First-principles data

Calculations on Ca on Ga's site next to S on N's site in wurtzite GaN in P63mc (charge +1, spin 1/2, about Cs symmetry, nucleus: Ga with 4 N at 1.93 to 1.95 Å, 3.34 Å from the atom with the most spin) with HSE (remark: the isotropic part lacks core polarization) yield a principal ⁶⁹Ga hyperfine value (smallest in size) of -9.16 MHz, a principal ⁶⁹Ga hyperfine value (middle in size) of -10.5 MHz and a principal ⁶⁹Ga hyperfine value (largest in size) of -11.0 MHz.
With HSE, we obtain for In on Ga's site next to Mg on Ga's site in β-Ga2O3 in C2/m (charge 0, spin 1/2, on the Ga site with 6 O at a mean 2.00 Å and the Ga site with 6 O at a mean 2.00 Å, about C1 symmetry, nucleus: Ga with 4 O at 1.81 to 1.91 Å, 1.91 Å from the atom with the most spin) (remark: the isotropic part lacks core polarization) a principal ⁶⁹Ga hyperfine value (smallest in size) of -73.2 MHz, a principal ⁶⁹Ga hyperfine value (middle in size) of -78.3 MHz and a principal ⁶⁹Ga hyperfine value (largest in size) of -81.4 MHz.
With HSE, we obtain for the Zn<sub>Ga</sub>-V<sub>As</sub> associate in ZB GaAs (charge +1, spin 1/2, about Cs symmetry, nucleus: Ga with 3 As at 2.40 to 2.41 Å, 4.24 Å from the atom with the most spin, mean of 2 alike) (remark: this charge is never the stable one; the isotropic part lacks core polarization) a principal ⁶⁹Ga hyperfine value (smallest in size) of 6.36 MHz, a principal ⁶⁹Ga hyperfine value (middle in size) of 6.64 MHz and a principal ⁶⁹Ga hyperfine value (largest in size) of 48.7 MHz.
With HSE, we obtain for Si on Ga's site next to a vacancy of P in zinc-blende GaP in F-43m (charge +1, spin 1/2, about Cs symmetry, nucleus: Ga with 4 P at 2.35 to 2.39 Å, 3.91 Å from the atom with the most spin, mean of 2 alike) (remark: this charge is never the stable one; the isotropic part lacks core polarization) a principal ⁶⁹Ga hyperfine value (smallest in size) of 72.7 MHz, a principal ⁶⁹Ga hyperfine value (middle in size) of 73.7 MHz and a principal ⁶⁹Ga hyperfine value (largest in size) of 95.0 MHz.